{"formula": "Ru substituting for one Ta atom at a depth of 4.6 Å in Ta(110)", "xc": "rev-vdW-DF2", "Ru height above the topmost atoms of the clean surface [Å]": -4.62, "off-site displacement of Ru [Å]": 0.04, "distance from the ruthenium atom to its nearest tantalum neighbor [Å]": 2.79, "Bader charge on Ru [e]": -1.24, "largest atomic displacement in the host lattice [Å]": 0.09}
{"formula": "Ru substituting for one Pd atom at a depth of 2.3 Å in Pd(111)", "xc": "rev-vdW-DF2", "remark": "magnetic, but relaxed without spin", "Ru height above the topmost atoms of the clean surface [Å]": -2.27, "off-site displacement of Ru [Å]": 0.00, "distance from the ruthenium atom to its nearest palladium neighbor [Å]": 2.72, "Bader charge on Ru [e]": 0.36, "largest atomic displacement in the host lattice [Å]": 0.05}